First-principles data

Compound & Case & Functional & Remark & Result \\
\hline
InAlP2 (P-4m2) with a substitutional Si concentration of 6.8×10²⁰/cm³ (6.25% of In lattice sites) & ordered alloy, periodic array of neutral dopants, at the undoped r2SCAN lattice, no spin-orbit coupling & DFT-r2SCAN & the same calculation in HSE06 missed its lab check & calculated ΔEg (undoped host, same electron density, jellium background) -0.010 eV \\
GaSb (F-43m) with Si on 6.25% of the Ga sites (1.1×10²¹ cm⁻³) & periodic array of neutral dopants, at the undoped r2SCAN+rVV10 lattice, no spin-orbit coupling & LAK on r2SCAN geometries & the same calculation in HSE06 missed its lab check & calculated ΔEg (undoped host, same electron density, jellium background) -0.008 eV \\
AlP (F-43m) with Cd on 6.25% of the Al sites (1.5×10²¹ cm⁻³) & periodic array of neutral dopants, at the undoped r2SCAN lattice, no spin-orbit coupling & HSE06 on r2SCAN geometries & this method missed its lab check & calculated Δ(EC − EV) of the pristine host with the same density p of jellium-compensated holes 0.023 eV; hole optical effective mass (undoped host, same hole concentration, jellium background) 0.637 m_0; unscreened plasma energy of the pristine host with as many holes and a uniform compensating background charge 1.81 eV \\
Si3Ge (P-4m2) with a substitutional Sb concentration of 1.9×10²⁰/cm³ (0.521% of Si lattice sites) & ordered alloy, periodic array of neutral dopants, site beside 2 Si and 2 Ge, at the undoped r2SCAN lattice, site symmetry mm2, no spin-orbit coupling & DFT-r2SCAN & the same calculation in HSE06 missed its lab check; another form is close in energy, and other methods may prefer it & calculated ΔEg (undoped host, same electron density, jellium background) 0.001 eV \\